First-principles data

[TaBr(OH)4(H2O)] in water, distorted octahedral, singlet by B3LYP-D4/C-PCM with no outer waters → O–H bond length for the most positively charged H 0.973 Å, ZPE 198.2 kJ/mol, tantalum coordination number (CN) 6
3-hexyne adsorbed on Si(100)-(2×1), with one OH and one H on each dimer, and every OH on the same side of the row, coverage 0.85 per nm², reacted: 2 of its C on 1 Si, inserted into a surface bond, and in the surface 1 Si-Si bond opened by rev-vdW-DF2//r2SCAN+rVV10 (remark: not checked against measurements; other products may be lower) → reactive adsorption energy from the gas (negative if exothermic) -1.79 eV
Al3Sc (space group Pm-3m), Al on Sc's site by PBEsol + defect scattering theory (remark: not checked against measurements) → dρ_0/dc (c → 0) 12.1 μΩ cm per at.%
Nb (space group Im-3m, No. 229), isolated [110] wire in vacuum, 0.45 nm in diameter,, 4 atoms per repeat by r2SCAN meta-GGA (remark: its spin cancels within each atom; magnetic here, unlike the bulk, perhaps spuriously; another spin state competes) → max. site magnetic moment 0.01 Bohr magnetons, lowest signed atom-resolved magnetic moment (positive along the largest moment) -0.01 Bohr magnetons, Σμ_i over all atoms in the 4-atom cell 0.00 Bohr magnetons